## an isolated pair of neutral He atoms, lowest electronic state found, relative to the separate atoms
scalar-relativistic LDA results
remark: the same calculation in r2SCAN missed its lab check on noble gases' repulsion below 80 eV
interaction energy (1.2 Å apart): 1.573 eV
interaction energy (1.3 Å apart): 1.007 eV
interaction energy (1.4 Å apart): 0.633 eV
interaction energy (1.5 Å apart): 0.390 eV
interaction energy (1.6 Å apart): 0.233 eV
interaction energy (1.8 Å apart): 0.071 eV